a mean-field microkinetic model on RPBE//rev-vdW-DF2 (worse than guessing on published processes) predicts that thermal ALD of ScSi on Sc/Si-terminated ScSi(010) (axes c < a < b) from Sc(acac)3, then Si2H6 (doses: 10 Pa for 2 s then 100 Pa for 10 s, with 5 s purges, acac: acetylacetonate) (remark: this model missed its lab check; the model has no silicide that is richer in Si; the precursor already loosens a ligand as it lands; the model has no sink for the precursor's carbon, so any that stays limits growth; no growth of ScSi, with solid SiC favoured; that may be false, as this functional puts deposition too far uphill) has a net Sc growth per cycle (100 °C) of 0.00 atoms/nm², a net Sc growth per cycle (200 °C) of 0.00 atoms/nm² and a net Sc growth per cycle (400 °C) of 0.00 atoms/nm².